First-principles data

| Compound | Space group | Case | Theory | Remark | Result |
|---|---|---|---|---|---|
| MoNiSi(1 0 0) slab | Pnma | 6.0 Å film | PBEsol | doubtful: this method may have relaxed the cell to another structure than the given one | work function 4.59 eV |
| NaBaSrO6I | F-43m | - | LDA (VWN) | - | electron effective mass 0.47 m_e |
| Li2Cd2PSb | R3m | - | MS1 | - | calculated gap between filled and empty levels 0.000 eV |
| La6P5S | C2/m | neutral P vacancy (V_P) (site 2 of 3), 36-atom cell | SG4 | - | density of states within about 0.4 eV of the Fermi level 0.348 states/eV per atom |